DFT results

rutile GeO2, Al–Al defect pair (Al_{Ge}–Al_{Ge}), defect charge 0, total spin 1, approximate point group Cs | DD-PBE0 on HSE06 geometries | net unpaired spin on all aluminum atoms combined -0.02 electrons | net unpaired spin on all germanium atoms combined -0.03 electrons | net unpaired spin on all oxygen atoms combined 2.05 electrons
non-crystalline In–Ga–Zn oxide with [In]:[Ga]:[Zn] = 5:1:6, O atom (neighbours Zn at 1.96 Å (which has 4 O), Zn at 1.98 Å (4 O), Zn at 2.03 Å (4 O), In at 2.20 Å (5 O); 2.44 Å from the defect) at an O vacancy (charge 0; the missing O was bonded to 2 In and 2 Zn; nearest metals In at 1.6 Å, In at 1.9 Å, Zn at 2.3 Å, Zn at 2.7 Å and Zn at 2.9 Å) | r²SCAN (remark: not checked against measurements; a learned potential made the glass; with the core hole its sign may differ) | initial-state O 1s core-level shift (CLS) from the mean O binding energy in the defect-free film 0.73 eV | initial-state O 1s core-level binding energy shift relative to the same atom in the defect-free structure 0.30 eV
SiO2(101) (α-cristobalite, 4.9 single silanols/nm²), band of the O-H stretch of OH bonded to Si (2 modes per cell) at the reacting site after the step Ga-O-H* + HfCl4 → Ga-O-HfCl3* + HCl (earlier: GaMe3 binds at O-H and loses Me as CH4, then H2O replaces the grafted group's Me with OH, releasing CH4 (twice)), cell area 1.6 nm² | rev-vdW-DF2 (remark: not checked against measurements; the product may have lower forms) | IR intensity per cell with the field normal to the surface 30 km/mol
rutile O2Sn, Mo atom occupying a Sn lattice site (Mo_{Sn}), charge +1, spin 1/2, about D2h symmetry, nucleus: O with 1 Mo at 1.95 Å and 2 Sn at 2.15 Å, 1.95 Å from the atom with the most spin, mean of 2 alike | HSE06 | l = 1 component of the spin population in the atom's PAW sphere -0.017 electrons
gaseous Mo(CO)5(py), name: pentacarbonyl(pyridine)molybdenum | ωB97M-V//ωB97X-D3(BJ) (remark: not checked against measurements; far from the other functionals) | vertical ionisation energy (VIE) 7.19 eV | AIE 6.84 eV
non-crystalline In–Ga–Zn oxide with [In]:[Ga]:[Zn] = 10:1:1, O atom (bonded to 2 In and 1 Ga; to 2 In, 1 Ga and 1 Zn without the defect; 3.08 Å from the defect) at an O vacancy with one H 2.6 Å away (charge -1; as H on metal; the missing O was bonded to 3 In; the metals nearest to the vacant site are In at 1.9 Å, In at 2.2 Å, In at 2.3 Å, In at 2.9 Å and Zn at 3.2 Å) | r²SCAN (remark: not checked against measurements; a learned potential made the glass; it may ionize in a larger cell; metals trap two of the electrons, and in HSE06 such forms are almost never as stable as charge +1; without the cell's charged background, about 0.2 eV higher per unit of positive charge; with the core hole its sign may differ) | initial-state O 1s core-level shift (CLS) from the mean O binding energy in the defect-free film -0.06 eV | initial-state O 1s core-level binding energy shift relative to the same atom in the defect-free structure 0.18 eV
an N dangling bond (backed by two Si) near the interface of Si2N2O on Si(001), 4.7 Å into the amorphous Si2N2O from interface 2, total charge 0, reaction: N• + H2 → N-H + H | LC-ωPBE (remark: one path at one site in one model; the released atom ends up bonded, not free; not checked against measurements) | energy change from the isolated neutral dangling bond and gaseous H2 to the final state -0.32 eV
AsGa, vacancy–S defect pair (V_{Ga}–S_{As}), minimum-energy configuration at every charge state | DD-r2SCAN | lowest principal value of the elastic dipole tensor for q = -1, E_F = E_VBM (positive = expansive) -11.8 eV | second-largest principal value of the elastic dipole tensor P_ij at q = -1 with the Fermi level at the valence band edge (positive sign for expansion) -6.2 eV | elastic dipole tensor, max. principal value (q = -1, E_F at VBM, > 0 for expansion) -3.4 eV
α-Al2O3, Na atom occupying an Al lattice site (Na_{Al}), charge 0, spin 1, about C1 symmetry, nucleus: Al with 6 O at 1.83 to 2.00 Å, 1.86 Å from the atom with the most spin, mean of 2 alike | DD-PBE0 on HSE06 geometries | ²⁷Al quadrupolar coupling constant -2.18 MHz | net spin within the atom's Voronoi cell -0.004 electrons
non-crystalline In–Ga–Zn oxide with [In]:[Ga]:[Zn] = 2:3:1, O atom (bonded to 1 In, 1 Ga and 1 Zn; 2.43 Å from the defect) at an O vacancy (charge +2; the missing O was bonded to 1 In, 1 Ga and 1 Zn; nearest metals Zn at 1.7 Å, Ga at 1.9 Å, In at 2.3 Å, Ga at 3.5 Å and Ga at 3.8 Å) | HSE06 on r2SCAN geometries (remark: such values missed their lab check; a learned potential made the glass) | ¹⁷O quadrupolar coupling constant C_Q 4.36 MHz
4H-SiC in P63mc, interstitial Pt, 4H polytype, charge 0, atom: Si with 3 C at 1.79 to 2.05 Å and 1 Pt at 2.13 Å, 2.1 Å from the defect | PBEsol ΔSCF on r2SCAN geometries (remark: such values missed their lab check; the frozen core may make Si's shifts 10 to 20% too large) | Si 2p core-level shift relative to the same site in the perfect crystal -0.21 eV | Si 2p core-level binding energy shift relative to the average over Si sites in the perfect crystal -0.23 eV
Ru(0001) slab with H adatoms in threefold fcc sites at full monolayer coverage, C atom (in C12H31MoN4, which has no bond to the surface; bonded to N and 3 C; one of 2 alike) of reacted Mo(NtBu)2(NMe2)2 (turned into C12H31MoN4 (with H from the slab, with no bond to the surface)), θ = 0.63 nm⁻² | PBEsol ΔSCF on r2SCAN+rVV10 geometries (remark: its lab check passed, but had no case like this; other products may be lower; the hole is probably overscreened in this small cell; a charge-transfer final state, so the main line may lie higher) | C 1s core-level binding energy (CLBE, Fermi-level reference, aligned to one measured peak) 286.77 eV
antipolar orthorhombic (Pbca) ZrO2 with S on 3.12% of the anion sites, supercell of Zr32O62S2, σ_ij = 0 for all components | r2SCAN+rVV10 | effective coordination number of Zr 6.7 | mean Zr bond length 2.157 Å | effective coordination number of O 3.4 | mean O bond length 2.152 Å | effective coordination number of S 3.7 | mean S bond length 2.513 Å
cubic CdTe in F-43m, Al on Cd's site at the Cd core of the Frank partial of interstitial type, 1/3⟨111⟩ partial dislocation, line along ⟨110⟩, fault in the (111) plane, core configuration of lowest energy found, periodic images of the defect 18.5 Å apart along the line | HSE06 on r2SCAN geometries (remark: the same calculation in r2SCAN missed its lab check in Si; includes the potential of a charged line, which depends on the cell) | dislocation binding energy of the defect with charge +1, positive if attractive 0.56 eV
InP, Ge atom occupying a P lattice site (Ge_{P}), charge 0, spin 1/2, about C1 symmetry, nucleus: In with 3 P at 2.56 to 2.58 Å and 1 Ge at 2.58 Å, 2.58 Å from the atom with the most spin | r2SCAN on HSE06 geometries (remark: sensitive to the k-mesh) | net spin within the atom's Voronoi cell 0.004 electrons
product complex of the gas-phase reaction Mo(N(CH3)2)4 + Si(OH)(NH2)3 → Mo(OSi(NH2)3)(N(CH3)2)3 + HN(CH3)2, singlet; second reactant: a molecular model of a silanol on nitride; surface modeled: silicon nitride | ωB97X-D3(BJ) (remark: spin-contaminated) | H-N bond distance (bond that forms during the reaction) 1.02 Å | H-N Mayer bond order (bond formed by the reaction) 0.92